Calculated properties

1. thermal ALD of Cu on Cu(111) from [Cu(Me-amd)]2, then O2, then NH3, doses: 10 Pa for 2 s then 100 Pa for 10 s then 100 Pa for 10 s, with 5 s purges, Me-amd: N,N'-dimethylacetamidinate: a mean-field microkinetic model on optB88-vdW//rev-vdW-DF2 (worse than guessing on published processes) (remark: this model missed its lab check; the precursor already loosens a ligand as it lands; the model has no sink for the precursor's carbon, so any that stays limits growth; no sign that the precursor is stable; saturation is unsure, as dense layers rebuild the surface) highest temperature of the ALD window (scanned from 50 to 400 °C) 150 °C